| crystal | space group | case | functional | remark | result |
|---|---|---|---|---|---|
| tetragonal ordered Sr0.8Ca0.2Te | I4/mmm, #139 | V_Sr⁰ center (site 2 of 2), 30 atoms/cell | DFT (r2SCAN) | doubtful: the moment doesn't fit the electron count, so bands are partly filled on this k-mesh | total spin magnetic moment of the cell 1.534 μ_B; maximum spin magnetic moment on a single atom 0.595 μ_B |
| tugtupite (AlBeClNa4O12Si4) | - | Cd_Na center, on 1 of 8 sublattice sites | DFT-PBEsol | - | total spin magnetic moment of the cell 1 μ_B; maximum spin magnetic moment on a single atom 0.242 μ_B |
| MnSb2O6 | P-31m | Bi substituting for Sb, 25% Bi | AM05+U | - | total spin magnetic moment of the cell 10 μ_B; maximum spin magnetic moment on a single atom 4.641 μ_B |
| cubic BaH6IrNa | F-43m, #216 | Ti_Ir center, on 1 of 4 sublattice sites | BLYP | - | total spin magnetic moment of the cell 1 μ_B; maximum spin magnetic moment on a single atom 0.730 μ_B |
| BaMg2FeH8 | P-3m1 | neutral H vacancy (1-fold site), 36-atom cell | AM05+U | - | total spin magnetic moment of the cell 1 μ_B; maximum spin magnetic moment on a single atom 0.780 μ_B |
| monoclinic AgCNO | P21/m, #11 | Ta_Ag center, on 1 of 8 sublattice sites | rVV10 | - | total spin magnetic moment of the cell 2 μ_B; maximum spin magnetic moment on a single atom 0.603 μ_B |
| hexagonal Mo2NiRu3 | P-6m2, #187 | W_Mo center, with 25% tungsten | OFR2 | doubtful | total spin magnetic moment of the cell 0.958 μ_B; maximum spin magnetic moment on a single atom 0.375 μ_B |
| LiNbO3-type ZnGeO3 | R3c | Re substituting for Ge, 1 in 8 | r2SCAN+D3(BJ)-ATM | - | total spin magnetic moment of the cell 3 μ_B |